Simulation summary

PBE+D4 run on Mg3CdO4 (Pm-3m) (remark: doubtful: it includes the strain energy of another functional's geometry) finished: E_form = -2.24 eV atom⁻¹
DFT-PBE run on thenardite (Na2SO4) (Fddd) finished: E_form = -1.77 eV atom⁻¹; vs experiment: formation enthalpy = -1384.5 kJ/mol (298 K)
DFT-PBE run on CaHfTe3 (Pnma) finished: E_form = -1.06 eV atom⁻¹
DFT-PBE run on MoSi6W2 (Fmmm) finished: E_form = -0.39 eV atom⁻¹